Computed values

Q: What does rev-vdW-DF2 give for the O2 adsorbate on Rh(111) precovered with acetylacetonate (acac) at an areal density of 1.9 nm⁻² (1.57 nm² cell, acac: acetylacetonate) (remark: this method missed its lab check on clean surfaces)?
A: The adsorption energy (negative if bound) is -1.80 eV.

Task: estimate the r2SCAN+rVV10 result for SiH2(NEt2)2 adsorbed on Si(100)-(2×1), with one OH and one H on each dimer, and every OH on the same side of the row (coverage 0.42 per nm², intact) (remark: not checked against measurements).
Answer: adsorption energy (negative if bound) -0.80 eV

Q: What does rev-vdW-DF2 give for the cyclic adsorbate cyclo[CH2CH2CH2CHCH] on a Mo(110) slab (remark: this method missed its lab check)?
A: The adsorption energy (negative if bound) is -1.84 eV and the formation energy (against CH4(g) and H2(g)) is 2.97 eV.

Q: What does r2SCAN+rVV10 give for BiPh3 adsorbed on bare Cu(111) (coverage 0.67 per nm², intact) (remark: this method missed its lab check; at best metastable, as a reacted form is lower in r2SCAN+rVV10)?
A: The adsorption energy (negative if bound) is -1.89 eV.

Q: What does RPBE-D3//r2SCAN+rVV10 give for octafluorocyclobutane adsorbed on hydroxylated α-Al2O3(0001), with 15.3 bridging OH per nm² (coverage 0.73 per nm², intact) (remark: not checked against measurements)?
A: The adsorption energy (negative if bound) is -0.32 eV.

Task: estimate the rev-vdW-DF2 result for CH4 adsorbed on Si-terminated hexagonal MoSi2(10-11) (remark: this method missed its lab check).
Answer: adsorption energy (negative if bound) -0.16 eV

Q: What does r2SCAN+rVV10 in VASP give for HCl adsorbed on β-Si3N4(0001) with 6.0 F and 6.0 NH per nm² (coverage 0.67 per nm², intact) (remark: not checked against measurements)?
A: The adsorption energy (negative if bound) is -0.27 eV.

Task: estimate the HSE06-D3//r2SCAN+rVV10 result for NH2 adsorbed on fluorinated monoclinic HfO2(-111), with 18.3 F per nm² (coverage 0.76 per nm², intact) (remark: not checked against measurements; the surface is metastable, as it has a lower form; a bond of the surface opens).
Answer: adsorption energy (negative if bound) -1.14 eV

Q: What does r2SCAN+rVV10 give for HCl on fluorinated cubic bixbyite Y2O3(111) with F_br at 3.1 nm⁻² (coverage 0.52 per nm², intact) (remark: not checked against measurements; at best metastable, as a reacted form is lower in r2SCAN+rVV10)?
A: The adsorption energy (negative if bound) is -0.41 eV.

Task: estimate the HSE06-D3//r2SCAN+rVV10 result for WF6 on (2×1) Si0.5Ge0.5(100) with the dimer dangling bonds saturated by chlorine, one Cl per dimer atom (coverage 0.82 per nm², intact) (remark: not checked against measurements; one random arrangement of the alloy).
Answer: adsorption energy (negative if bound) -0.28 eV

Task: estimate the rev-vdW-DF2//r2SCAN+rVV10 result for ZrCl4 adsorbed on amorphous SiO2 with 4.1 Si-CH3 per nm² (coverage 0.69 per nm², intact) (remark: not checked against measurements; one small patch, and a learned potential made the glass; at best metastable, as a reacted form is lower in r2SCAN+rVV10).
Answer: adsorption energy (negative if bound) -0.79 eV

Task: estimate the rev-vdW-DF2 result for BH2OC(CH3)(CHC(CH3)(O)) on the (0001) surface of cobalt (remark: this method missed its lab check).
Answer: adsorption energy (negative if bound) -1.65 eV and formation energy (against BH3(g), H2O(g), CH4(g) and H2(g)) 1.91 eV

Task: estimate the RPBE-D3//r2SCAN+rVV10 result for CH4 on fluorinated rutile SnO2(110) (4.7 terminal F and 4.7 bridging F per nm²) (coverage 0.78 per nm², intact) (remark: not checked against measurements; depends on the slab's thickness).
Answer: adsorption energy (negative if bound) -0.14 eV

Q: What does vdW-DF2 give for pyrrole adsorbed on bare NiSi(010), in the setting Pnma, whose b is the shortest axis (coverage 0.89 per nm², intact) (remark: not checked against measurements; the thin slab distorts; the surface is metastable, as it has a lower form)?
A: The adsorption energy (negative if bound) is -0.56 eV.

Task: estimate the HSE06-D3//r2SCAN+rVV10 result for H2S on a fluorinated bixbyite In2O3(111) slab with 10.1 surface F per nm² (coverage 0.56 per nm², intact) (remark: not checked against measurements; one of several forms of this termination; a bond of the surface opens).
Answer: adsorption energy (negative if bound) -1.17 eV

Task: estimate the HSE06-D3//r2SCAN+rVV10 result for SiF4 adsorbed on the fluorinated m-ZrO2(-111) surface with a surface F density of 18.0 nm⁻² (coverage 0.75 per nm², intact) (remark: not checked against measurements; the surface is metastable, as it has a lower form).
Answer: adsorption energy (negative if bound) -0.42 eV

Q: What does r2SCAN+rVV10 give for CH3F adsorbed on a bare CoSi2(111) slab with a Si-Co-Si surface trilayer (coverage 0.91 per nm², intact) (remark: not checked against measurements)?
A: The adsorption energy (negative if bound) is -0.20 eV.

Task: estimate the HSE06-D3//r2SCAN+rVV10 result for hydroxylated anatase TiO2(001) (4.7 terminal OH per nm²) with adsorbed SiH2I2 (coverage 0.78 per nm², intact) (remark: not checked against measurements; the real surface's reconstruction is left out; at best metastable, as a reacted form is lower in r2SCAN+rVV10).
Answer: adsorption energy (negative if bound) -0.84 eV

Q: What does vdW-DF2 give for C2H6/O-terminated TiN(111), O filling the next N layer, one in three O bearing H (coverage 1.08 per nm², intact) (remark: not checked against measurements; an idealized termination)?
A: The adsorption energy (negative if bound) is -0.27 eV.

Task: estimate the r2SCAN+rVV10//rev-vdW-DF2 result for EtCpH adsorbed on Ni-terminated δ-Ni2Si(100) (axes b < a < c) (EtCpH: 1-ethylcyclopentadiene) (remark: the same calculation in rev-vdW-DF2 missed its lab check).
Answer: adsorption energy (negative if bound) -2.50 eV and formation energy (against CH4(g) and H2(g)) 5.53 eV

Task: estimate the rev-vdW-DF2 result for SiF4 adsorbed on Ir(111) (remark: this method missed its lab check).
Answer: adsorption energy (negative if bound) -0.22 eV and formation energy (against HF(g), SiH4(g) and H2(g)) -5.37 eV

Task: estimate the vdW-DF2 result for NH3(ads) on clean Nb(110) (coverage 0.81 per nm², intact) (remark: the same calculation in r2SCAN+rVV10 missed its lab check).
Answer: adsorption energy (negative if bound) -0.79 eV

Q: What does r2SCAN+rVV10 give for CF4 adsorbed on W(110), with half a layer of O in threefold hollows (2×1) (coverage 0.88 per nm², intact) (remark: not checked against measurements)?
A: The adsorption energy (negative if bound) is -0.26 eV.

Task: estimate the r2SCAN+rVV10 result for HfBr4 precursor or reactant on an unpassivated monoclinic WO3(001) surface (coverage 0.92 per nm², intact) (remark: not checked against measurements).
Answer: adsorption energy (negative if bound) -1.67 eV